RPBE at r²SCAN's lattice run on zinc blende ZnTe, H interstitial next to a Cl atom occupying a Te lattice site, charge 0, C2v symmetry, local vibrational mode: the highest of 4, an asymmetric Zn-H-Zn stretch (remark: rough, as the stretch pulls hard on its neighbours) finished: harmonic wavenumber (64-site cell, one k-point) = 1496 cm-1
r²SCAN ΔSCF run on amorphous InZnO_x (In/Zn = 1/2), O atom (neighbours Zn at 1.95 Å (which has 4 O), In at 2.08 Å (4 O), In at 2.19 Å (5 O), Zn at 2.29 Å (5 O); 2.65 Å from the defect) at an O vacancy holding one H (charge -1; as H on metal; the missing O was bonded to 3 In and 2 Zn; nearest metals In at 1.8 Å, Zn at 2.1 Å, In at 2.3 Å, In at 2.8 Å and Zn at 2.9 Å) (remark: not checked against measurements; a learned potential made the glass; it may ionize in a larger cell; metals trap two of the electrons, and in HSE06 such forms are almost never as stable as charge +1; without the cell's charged background, about 0.2 eV higher per unit of positive charge) finished: core-level O 1s binding-energy shift (relative to its element's mean in the defect-free film) = 0.43 eV
binary-encounter-Bethe (BEB) theory on G0W0 levels//ωB97X-D3(BJ) run on gaseous SiH2(OMe2), name: (dimethyl ether)dihydridosilicon (remark: not checked against measurements) finished: total electron-impact ionization cross section at 8 eV = 0.103 Å², total electron-impact ionization cross section at 10 eV = 0.906 Å², total electron-impact ionization cross section at 12 eV = 1.78 Å², total electron-impact ionization cross section at 15 eV = 3.22 Å², total electron-impact ionization cross section at 20 eV = 5.92 Å², total electron-impact ionization cross section at 30 eV = 9.72 Å²
DD-PBE0 on HSE06 geometries run on cubic diindium trioxide, Ir atom occupying an In lattice site, charge +1, spin 1/2, on the In site with 6 O at a mean 2.18 Å, about Ci symmetry, nucleus: In with 6 O at 2.13 to 2.26 Å, 3.35 Å from the atom with the most spin, mean of 2 alike (remark: the isotropic part lacks core polarization) finished: isotropic ¹¹⁵In hyperfine coupling a = -19.8 MHz, axial ¹¹⁵In hyperfine coupling b (A∥ = a + 2b) = 0.32 MHz
r2SCAN run on As-doped SnO2 (P42/mnm, 2.08% of Sn sites substituted, 5.7×10²⁰ cm⁻³), without spin-orbit coupling, periodic arrangement of neutral dopant atoms, undoped bulk r2SCAN cell dimensions (remark: the same calculation in HSE06 missed its lab check) finished: calculated change in the band gap on doping (between the host-like band edges) = -0.178 eV
r²SCAN (VASP) run on hexagonal germanium in P63/mmc, Li interstitial at the I3 (T2) stacking fault on (0001), charge state +1, relative to its most stable bulk site (remark: not checked against measurements) finished: site energy (0.0 Å from the fault's middle, beside 6 Ge) = 0.025 eV, site energy (2.9 Å from the fault's middle, beside 4 Ge) = 0.086 eV, site energy (3.7 Å from the fault's middle, beside 4 Ge) = 0.085 eV, site energy (11.6 Å from the fault's middle, beside 6 Ge) = 0.582 eV
HSE06 run on interstitial atom of Ti sitting inside the free-standing TiS3 monolayer (remark: the same atoms are lower as another defect; such values missed their lab check) finished: transition level above valence band (+1/0) = 0.58 eV, transition level below conduction band (+1/0) = 0.51 eV, transition level relative to the vacuum level (+1/0) = -5.18 eV
DD-r²SCAN run on α-Al2O3 in R-3c, C on O's site next to N on O's site, in its lowest form at each charge (remark: the supercell may bias an open shell's anisotropy; not checked against measurements) finished: slope of the formation energy with tensile biaxial strain in the (001) plane (charge 0) = -228 meV/%, slope of the formation energy with tensile strain under uniaxial stress along [100] (charge 0, minimum over orientations) = -109 meV/%, slope of the formation energy with tensile strain under uniaxial stress along [100] (charge 0, maximum over orientations) = -49 meV/%
r2SCAN run on cubic hafnium(IV) carbide in Fm-3m, [110] tensile deformation with full transverse and shear relaxation finished: strain energy (at 15% tensile strain) = 312.3 meV/atom
HSE06+D3(BJ)//r²SCAN+rVV10 run on Mo2 cluster adsorbed on clean GaAs(110), putative ground state, reactive adsorption included (remark: the same calculation in r2SCAN+rVV10 missed its lab check; may include a change of the surface itself; an atom lies within the surface; it reacts with the surface, and a lower structure may well be missing) finished: binding energy per atom against isolated adatoms (positive if bound) = 0.53 eV
PBEsol on r²SCAN geometries run on cubic ScAl in Pm-3m, vacancy-mediated migration of Ge, replacing aluminum, with an aluminum-site vacancy as its partner (remark: the same calculation in r2SCAN missed its lab check; the whole cell distorts, so it may depend on the cell's size; an upper bound) finished: activation energy of diffusion at a fixed vacancy concentration = 2.35 eV
HSE06-D3(BJ)//r²SCAN+rVV10 run on (2×1) Si(100) with H on every dimer atom, one each, etch step (*Si)Si(OH)3 + H2O(g) + H2O(g) → *SiH + H2O(g) + Si(OH)4(g) (H2O breaking the last Si-Si back bond, with a second H2O as the proton's relay; once the site has reacted with 2 H2O), surface area of 1.18 nm² per cell (remark: r2SCAN+rVV10 missed its lab check on barriers; a higher saddle may lie on the way; the saddle may be that of another motion) finished: activation barrier (from the adsorbed state) = 1.21 eV, transition-state energy (relative to the separated reactants) = 0.23 eV, reverse barrier (from the adsorbed products) = 1.89 eV
r2SCAN run on amorphous In-Ga oxide (In:Ga = 1:5), O atom (bonded to 3 Ga; 3.15 Å from the defect) at an O vacancy holding one H (charge -1; as H on metal; the missing O was bonded to 1 In and 2 Ga; nearest metals Ga at 1.4 Å, Ga at 1.6 Å, In at 2.4 Å, Ga at 2.8 Å and Ga at 3.4 Å) (remark: such values missed their lab check; a learned potential made the glass; metals trap two of the electrons, and in HSE06 such forms are almost never as stable as charge +1) finished: quadrupole coupling C_Q of ¹⁷O = 4.45 MHz, field-gradient asymmetry η = 0.11
HSE06 run on hexagonal lanthanum sesquioxide in P-3m1, N atom occupying an O lattice site next to a N atom occupying an O lattice site, charge +1, spin 1/2, on the O site with 6 La at a mean 2.73 Å and the O site with 4 La at a mean 2.39 Å, about Cs symmetry, nucleus: La with 6 O at 2.35 to 2.78 Å and 1 N at 2.65 Å, 2.65 Å from the atom with the most spin (remark: this charge is never the stable one; the isotropic part lacks core polarization) finished: isotropic ¹³⁹La hyperfine coupling a = 59.9 MHz, axial ¹³⁹La hyperfine coupling b (A∥ = a + 2b) = 13.5 MHz
r²SCAN ΔSCF on r²SCAN+rVV10 geometries run on non-crystalline InGaZnO4 carrying 6.9 OH per nm² of surface, C atom (in C5HF6O2; bonded to 3 F and C; one of 2 alike) of reacted hexafluoroacetylacetone (enol) (split into C5HF6O2 (on Ga) and H (on O)), areal coverage of 0.86 per square nanometer (remark: not checked against measurements; one small patch, and a learned potential made the glass; the surface is metastable, as it has a lower form; other products may be lower; less sure, as electrons probably drifted into a level that the hole pulls down) finished: core-level C 1s binding-energy shift (relative to C bonded to 3 F and C in gaseous Hhfac, a mean over 2 such atoms) = -1.38 eV, final-state (screening) part of the C 1s shift (relative to C bonded to 3 F and C in gaseous Hhfac, a mean over 2 such atoms) = -0.97 eV
RPBE at r²SCAN's lattice run on hexagonal gallium mononitride, B atom occupying a Ga lattice site next to an As atom occupying a N lattice site, charge +1, Cs symmetry, local vibrational mode: the 2nd highest of 7 finished: harmonic wavenumber = 819 cm-1
optB88-vdW//rev-vdW-DF2 run on loss of one F atom from adsorbed MoO2F2 to the Mo(110) surface, leaving MoO2F* and F*, at a NH precoverage of 10.7 per nm², in-plane cell area 1.12 nm² (remark: the same calculation in rev-vdW-DF2 missed its lab check on clean surfaces' barriers; the layer rearranges into a higher form than its reference, and a lower one may exist; the barrier may be too high, as the path starts above the reactants' lowest state) finished: activation barrier from the adsorbed reactant = 0.89 eV
HSE06 run on zinc blende aluminium arsenide in F-43m, As vacancy next to a Te atom occupying an As lattice site, most stable geometry for each charge state (remark: the pair may not be bound; not checked against measurements) finished: change in formation energy at a hydrostatic volume change of -1.5% (charge +2, Fermi level at the valence band top) = 18 meV, change in formation energy at a hydrostatic volume change of +1.5% (charge +2, Fermi level at the valence band top) = -32 meV, change in formation energy at -2% biaxial strain in the (001) plane in the most favourable orientation (charge +2, Fermi level at the valence band top) = 58 meV, change in formation energy at +2% biaxial strain in the (001) plane in the most favourable orientation (charge +2, Fermi level at the valence band top) = 134 meV, change in formation energy at -1% strain under uniaxial stress along [110] in the most favourable orientation (charge +2, Fermi level at the valence band top) = 65 meV, change in formation energy at +1% strain under uniaxial stress along [110] in the most favourable orientation (charge +2, Fermi level at the valence band top) = 26 meV
harmonic transition-state theory on rev-vdW-DF2 run on the reaction CH3* → CH2* + H* on Mo/Si-terminated tetragonal MoSi2(110) (remark: this method missed its lab check on barriers) finished: log10 of the forward rate constant in s⁻¹ (200 °C) = 8.9, log10 of the forward rate constant in s⁻¹ (300 °C) = 9.7, log10 of the forward rate constant in s⁻¹ (400 °C) = 10.2, log10 of the backward rate constant in s⁻¹ (300 °C, per site at unit coverages) = 7.5
vdW-DF2 run on Ag(111) with adsorbed O2 and no other surface species or termination layer, molecular adsorbate, areal density 0.87 nm⁻² (remark: the same calculation in r2SCAN+rVV10 missed its lab check) finished: adsorption energy (negative if bound) = -0.31 eV
PBEsol run on SiO2(101) (α-cristobalite, 4.9 single silanols/nm²), band of the Si-O stretch of OH bonded to Si and Y (one mode per cell) at the reacting site after the step Y-O-H* + HfCl4 → Y-O-HfCl3* + HCl (earlier: YCp3 binds at O-H and loses Cp as CpH, then H2O replaces the grafted group's Cp with OH, releasing CpH (twice)), in-plane cell area of 1.6 nm² (remark: not checked against measurements; another conformer than in r2SCAN+rVV10; one OH had gained or lost an atom beforehand, which the equation doesn't show; the product may have lower forms) finished: infrared intensity (per cell, field normal to the surface) = 7.6 km/mol
RPBE//rev-vdW-DF2 run on SiH2Cl2 adsorbed on Co/Si-terminated CoSi(100) precovered with 2.6 acac per nm², 1.56 nm² cell, acac: acetylacetonate (remark: the same calculation in rev-vdW-DF2 missed its lab check on clean surfaces; it may split as it lands) finished: adsorption energy (negative if bound) = 0.16 eV
HSE06 run on ordered Hf0.5Zr0.5O2 in Pc, N atom occupying an O lattice site, on the O sublattice with 2 Hf and 1 Zr neighbours, average bond length 2.11 Å, total magnetization 0 μB for q = +1 and 1 μB for q = 0 (remark: a lower electronic state was found; one charge is never the lowest (negative U); one vibration describes it poorly; such values missed their lab check) finished: Huang Rhys factor (charge +1, from the geometry of charge 0) = 36, effective phonon energy (charge +1, along the +1/0 configuration coordinate) = 58 meV, effective phonon energy (charge 0, along the +1/0 configuration coordinate) = 37 meV
HSE06 run on monoclinic hafnium(IV) oxide in P21/c, S atom occupying an O lattice site next to a F atom occupying an O lattice site, most stable geometry for each charge state (remark: the pair may not be bound; not checked against measurements) finished: transition level above valence band (+3/+1) = 1.84 eV, pressure coefficient of the transition level's height above the valence band (+3/+1) = -15 meV/GPa, pressure coefficient of the transition level's depth below the conduction band (+3/+1) = 15 meV/GPa